| Compound | Symmetry | System | Theory | Remark | WF [eV] |
|---|---|---|---|---|---|
| (10-10)-oriented Zr3Co2PtAl3 surface | P-62m, hexagonal | 6.0-Å-thick slab | r2SCAN meta-GGA | - | 3.56 |
| niobium gallium carbide (Nb2GaC) | R-3m, rhombohedral | (11-20)-oriented surface, 7.8-Å-thick slab | DFT (PBEsol) | - | 3.59 |
| (0001)-oriented NiCu2 surface | P-3m1, trigonal | 6.1-Å-thick slab | DFT-LDA | - | 5.26 |
| (11-20)-oriented PdNiAuIn2 surface | P3m1, trigonal | 4.3-Å-thick slab | r²SCAN+rVV10 | - | 4.50 |
| (100)-oriented LaRhPdGa2 surface | P4/nmm, tetragonal | 4.3-Å-thick slab | r2SCAN meta-GGA | - | 2.71 |
| (100)-oriented BaMgAg surface | I4/mmm, tetragonal | 4.7-Å-thick slab | r²SCAN+SOC | - | 2.50 |
| (11-20)-oriented MgY2S3 surface | P-3m1, trigonal | 7.6-Å-thick slab | DFT (PBEsol) | - | 2.77 |
| Sr2RhGa6 | - | (10-10) film, about 10 Å thick (on the ordered crystal's own axes), with Al for the outermost Ga | DFT (PBEsol) | - | 2.79 |
| (001)-oriented MnAu2Sn6 surface | Immm, orthorhombic | 21.4-Å-thick slab | optB88-vdW | - | 4.46 |
| (010)-oriented SrAu2Sn2 surface | P21/m, monoclinic | 4.6-Å-thick slab | HSEsol | doubtful | 3.55 |
| (10-10)-oriented Y3Se2 surface | R-3c, rhombohedral | 7.9-Å-thick slab | HSEsol | - | 3.08 |
| (001)-oriented RuIr surface | Pmma, orthorhombic | 14.1-Å-thick slab | r2SCAN meta-GGA | - | 5.35 |
| (100)-oriented BaAu2Sn2 surface | P4/nmm, tetragonal | 9.5-Å-thick slab | DFT (PBEsol) | - | 3.79 |
| Ru6Pt | R-3m | (11-20) surface, 4.0 Å film | optB88-vdW | - | 4.93 |
| NbAsSe5 | - | Ti substituting for Nb in a sheet, 1 in 4 | DFT (PBEsol) | doubtful | 4.76 |
| (110)-oriented LaYGa2 surface | P4/mmm, tetragonal | 5.1-Å-thick slab | optPBE-vdW | - | 3.20 |